Simulation summary

[GGA-PBEsol] Zn3Ga2Se6 (R3): lowest q = 0 optical phonon frequency ν_opt (minus sign if imaginary) = 51.88 1/cm
[r2SCAN+SOC] BSi2As (I-42d) (remark: doubtful: the gap is so narrow that the bands may be inverted): hole eff. mass (directional harmonic avg.) = 0.256 m0